Computed values

compound  space group  system  method  remark  result
full-Heusler TaCo$_{2}$Sn  -  -  LDA  doubtful: the smearing may have much effect on the result  N(E) within ~0.2 eV of E$_{F}$ 1.212 states/eV per atom; average electron speed at the Fermi level 1.756 10⁵ m/s; spin polarisation in the vicinity of the Fermi level -44.80 %; maximum spin magnetic moment on a single atom 0.519 Bohr magnetons
Fe$_{2}$CoNi  No. 47  -0.5% [010] uniaxial strain  LDA  -  N(E) within ~0.2 eV of E$_{F}$ 1.612 states/eV per atom; average electron speed at the Fermi level 1.987 10⁵ m/s; spin polarisation in the vicinity of the Fermi level 36.13 %; maximum spin magnetic moment on a single atom 1.718 Bohr magnetons
ordered Sn$_{0.25}$Si$_{0.25}$Ge$_{0.5}$  No. 160  (10$\bar{1}$0) biaxial strain, ε = +2%  PW91  -  N(E) within ~0.2 eV of E$_{F}$ 0.050 states/eV per atom
HfWC$_{2}$  No. 166  (11$\bar{2}$0) biaxial strain, ε = +1.2%  PBE  -  N(E) within ~0.2 eV of E$_{F}$ 0.285 states/eV per atom; average electron speed at the Fermi level 5.974 10⁵ m/s; total energy per atom referenced to zero strain 6.287 meV/atom; mean in-plane stress σ$_{∥}$ (positive = tensile) 7.351 GPa
Rh$_{2}$AuAg  No. 10  -  revPBE  -  N(E) within ~0.2 eV of E$_{F}$ 1.519 states/eV per atom; average electron speed at the Fermi level 2.918 10⁵ m/s
Ni$_{3}$Pd  No. 194  -  PBE  doubtful  N(E) within ~0.2 eV of E$_{F}$ 2.045 states/eV per atom
Ni$_{3}$In$_{3}$Sn$_{2}$  No. 6  at the lattice parameters of Ni$_{3}$Ag$_{3}$Sn$_{2}$  WC  -  N(E) within ~0.2 eV of E$_{F}$ 0.466 states/eV per atom
TaW2N3  Cm  -  optB88-vdW  -  N(E) within ~0.2 eV of E$_{F}$ 0.445 states/eV per atom